A N substitutional on O (1-fold site) in a sheet of CuSO₄ (cupric sulfate) (1 in 16) was studied in DFT (PBEsol) (remark: not the ground state; doubtful), where its electron affinity χ equals 7.15 eV.

A sheet of Sn3S4Se2 was studied in optB86b-vdW (remark: doubtful), where its electron affinity χ equals 5.23 eV.

The (110) surface of Rb2PtH6 (space group Fm-3m) (8.9 Å film) was studied in rVV10, where its electron affinity χ equals 1.80 eV.

Within r²SCAN+rVV10, a (112̄0) slab of KBiSSe (space group R3m) (10.4 Å film) is found to have an electron affinity χ of 3.07 eV.

A (112̄0) slab of FrRhF₆ (space group R3̄) (4.0 Å film) was studied in HSE06 hybrid DFT, where its electron affinity χ equals 6.68 eV.

A (101) slab of Rb₂PdBr₄Cl₂ (space group I4/mmm) (17.6 Å film) was studied in r²SCAN+rVV10, where its electron affinity χ equals 5.63 eV.

Within r2SCAN meta-GGA, a (112̄0) slab of Pb₃CdS₂Se₂ (space group R3̄m) (8.3 Å film) is found to have an electron affinity χ of 3.28 eV.

The (001) surface of NiWO4 (space group P21/c) (5.0 Å film) was studied in PBEsol+U, where its electron affinity χ equals 4.43 eV.